{"formula": "ScIn2N3", "sg": "Cmc21", "case": "+1% uniaxial strain along [001], other dimensions held", "xc": "PBEsol", "strain-induced change in total energy [meV per atom]": 0.823, "uniaxial tensile stress (negative in compression) [GPa]": 1.694}
{"formula": "Hf3Zr2TiN6", "sg": "C2/m", "case": "+1.2% uniaxial strain along [001]", "xc": "PET-OMAD-S (machine-learned potential)", "strain-induced change in total energy [meV per atom]": 1.553, "uniaxial tensile stress (negative in compression) [GPa]": 3.761}
{"formula": "SnSi3", "sg": "P3m1", "case": "+3.6% uniaxial strain along [1-100]", "xc": "PBEsol", "strain-induced change in total energy [meV per atom]": 10.40, "uniaxial tensile stress (negative in compression) [GPa]": 3.840}
{"formula": "Sn3Ge3Si6N16", "sg": "P1", "case": "-2.25% biaxial strain in the (010) plane", "xc": "r2SCAN", "strain-induced change in total energy [meV per atom]": 15.44, "mean in-plane normal stress in the tension-positive convention [GPa]": -8.815}
{"formula": "trigonal AuCuGe2", "sg": "P-3m1", "case": "(10-10)-plane biaxial strain: +1%", "xc": "PET-MAD-S 1.6 (machine-learned potential)", "strain-induced change in total energy [meV per atom]": 1.568, "mean in-plane normal stress in the tension-positive convention [GPa]": 1.291}
{"formula": "Cd7Sn", "sg": "P4/mmm", "case": "+1.5% shear strain between [001] and [100]", "xc": "PBEsol", "remark": "doubtful", "strain-induced change in total energy [meV per atom]": -0.219}
{"formula": "WMoS4", "case": "sheet, +0.75% biaxial strain in its plane", "xc": "GFN1-xTB (tight binding)", "strain-induced change in total energy [meV per atom]": 1.305, "average in-plane stress (tensile positive) [N/m]": 0.898}
{"formula": "orthorhombic Si2N2O", "sg": "Cmc2_1", "case": "(001)-plane biaxial strain: -3%", "xc": "PBEsol", "strain-induced change in total energy [meV per atom]": 20.18, "mean in-plane normal stress in the tension-positive convention [GPa]": -8.456}
{"formula": "orthorhombic MnFe2CoNi8", "sg": "Pmm2", "case": "(010)-plane biaxial strain: +1.6%", "xc": "PET-OMat-S (machine-learned potential)", "strain-induced change in total energy [meV per atom]": 3.866, "mean in-plane normal stress in the tension-positive convention [GPa]": 3.367}
{"formula": "Bi2SSeTe", "case": "two-dimensional (2D) nanosheet, biaxial strain ε∥ = +0.75%", "xc": "PET-OMat-S (machine-learned potential)", "strain-induced change in total energy [meV per atom]": 0.731, "average in-plane stress (tensile positive) [N/m]": 0.497}
{"formula": "cubic Be4TiV", "sg": "F-43m", "case": "+2.4% biaxial strain parallel to (110), zero out-of-plane strain", "xc": "PBEsol", "remark": "doubtful", "strain-induced change in total energy [meV per atom]": 11.26}
{"formula": "rhombohedral CdZnO2", "sg": "R3m", "case": "(0001)-plane biaxial strain: +2%", "xc": "PBE", "strain-induced change in total energy [meV per atom]": 5.181, "mean in-plane normal stress in the tension-positive convention [GPa]": 2.943}
{"formula": "Ge3Si", "sg": "P-3m1", "case": "+1.6% uniaxial strain along [0001]", "xc": "PET-OMAD-S (machine-learned potential)", "strain-induced change in total energy [meV per atom]": 2.409, "uniaxial tensile stress (negative in compression) [GPa]": 2.129}
{"formula": "cubic TiWCo4", "sg": "F-43m", "case": "under uniaxial strain of -3% in the [110] direction, other dimensions fixed", "xc": "EAM (force field)", "strain-induced change in total energy [meV per atom]": 11.84, "uniaxial tensile stress (negative in compression) [GPa]": -10.14}
{"formula": "orthorhombic Ti3HfCN3", "sg": "Amm2", "case": "(100)-plane biaxial strain: +2.25%", "xc": "GFN1-xTB (tight binding)", "strain-induced change in total energy [meV per atom]": 12.23, "mean in-plane normal stress in the tension-positive convention [GPa]": 8.451}
{"formula": "rhombohedral Al2PAs", "sg": "R3m", "case": "(0001)-plane biaxial strain: -2.4%", "xc": "PET-OMat-S+D3(BJ) (machine-learned potential)", "strain-induced change in total energy [meV per atom]": 13.87, "mean in-plane normal stress in the tension-positive convention [GPa]": -4.451}
{"formula": "monoclinic W3Mo", "sg": "P2/m", "case": "uniaxial strain ε = +0.75% along [100]", "xc": "PBEsol", "remark": "doubtful", "strain-induced change in total energy [meV per atom]": 0.888}
{"formula": "trigonal Te", "sg": "P3221", "case": "+1.6% uniaxial strain along [11-20]", "xc": "PBE+D3(BJ)", "strain-induced change in total energy [meV per atom]": 0.721, "uniaxial tensile stress (negative in compression) [GPa]": 0.450}
{"formula": "monoclinic AuCu3Sn4", "sg": "P2/m", "case": "uniaxial strain ε = +1.5% along [100]", "xc": "SevenNet-l3i5 (machine-learned potential)", "strain-induced change in total energy [meV per atom]": 1.004, "uniaxial tensile stress (negative in compression) [GPa]": 1.041}
{"formula": "tetragonal ZrTi3O8", "sg": "P-4m2", "case": "uniaxial strain ε = +3% along [001]", "xc": "GFN1-xTB (tight binding)", "strain-induced change in total energy [meV per atom]": 1.744, "uniaxial tensile stress (negative in compression) [GPa]": 1.688}
{"formula": "Ba2SrTi3O9", "sg": "Pmm2", "case": "-0.5% uniaxial strain along [100]", "xc": "r2SCAN", "strain-induced change in total energy [meV per atom]": 0.270, "uniaxial tensile stress (negative in compression) [GPa]": -1.255}
{"formula": "AlF3", "sg": "Pm-3m", "case": "-1% biaxial strain in the (001) plane", "xc": "PET-MAD-S 1.6 (machine-learned potential)", "strain-induced change in total energy [meV per atom]": 2.547, "mean in-plane normal stress in the tension-positive convention [GPa]": -3.596}
{"formula": "SnGeBi4Te8", "case": "two-dimensional (2D) nanosheet, uniaxial ΔL/L0 = -1% along the in-plane direction orthogonal to a shortest lattice vector", "xc": "PET-OMAD-S (machine-learned potential)", "strain-induced change in total energy [meV per atom]": 0.345, "in-plane uniaxial stress (+ tensile, − compressive) [N/m]": -0.474}
{"formula": "orthorhombic ZrSi2", "sg": "Fddd", "case": "(001)-plane biaxial strain: -3%", "xc": "PET-OMAD-S (machine-learned potential)", "strain-induced change in total energy [meV per atom]": 24.88, "mean in-plane normal stress in the tension-positive convention [GPa]": -8.798}
{"formula": "tetragonal VFe2Co", "sg": "P4/mmm", "case": "uniaxial strain ε = -0.75% along [100]", "xc": "MACE-MPA-0 (machine-learned potential)", "strain-induced change in total energy [meV per atom]": 0.251, "uniaxial tensile stress (negative in compression) [GPa]": -0.898}
{"formula": "trigonal BeZnO2", "sg": "P3m1", "case": "uniaxial strain ε = -0.5% along [1-100]", "xc": "PBE", "strain-induced change in total energy [meV per atom]": 0.136, "uniaxial tensile stress (negative in compression) [GPa]": -0.766}
{"formula": "rhombohedral ScZnAlO4", "sg": "R3m", "case": "(0001)-plane biaxial strain: -2%", "xc": "PBEsol", "strain-induced change in total energy [meV per atom]": 9.286, "mean in-plane normal stress in the tension-positive convention [GPa]": -6.843}
{"formula": "orthorhombic In5P2As3", "sg": "Imm2", "case": "(010)-plane biaxial strain: +1.5%", "xc": "LDA", "strain-induced change in total energy [meV per atom]": 4.423, "mean in-plane normal stress in the tension-positive convention [GPa]": 1.758}
{"formula": "ZrSeTe", "case": "two-dimensional (2D) nanosheet, uniaxial ΔL/L0 = -2% along the in-plane direction orthogonal to a shortest lattice vector", "xc": "PET-MAD-S 1.6 (machine-learned potential)", "strain-induced change in total energy [meV per atom]": 3.123, "in-plane uniaxial stress (+ tensile, − compressive) [N/m]": -1.140}
{"formula": "GaTe", "case": "two-dimensional (2D) nanosheet, biaxial strain ε∥ = +1.6%", "xc": "PET-OMat-S+D3(BJ) (machine-learned potential)", "strain-induced change in total energy [meV per atom]": 4.168, "average in-plane stress (tensile positive) [N/m]": 1.110}
{"formula": "monoclinic PtNi3Si4", "sg": "Pm", "case": "(001)-plane biaxial strain: +1%", "xc": "MACE-MPA-0 (machine-learned potential)", "strain-induced change in total energy [meV per atom]": 1.840, "mean in-plane normal stress in the tension-positive convention [GPa]": 2.246}
{"formula": "rhombohedral Li2CdZnP2", "sg": "R3m", "case": "uniaxial strain ε = -1.5% along [1-100]", "xc": "PET-OMat-S (machine-learned potential)", "strain-induced change in total energy [meV per atom]": 1.282, "uniaxial tensile stress (negative in compression) [GPa]": -1.593}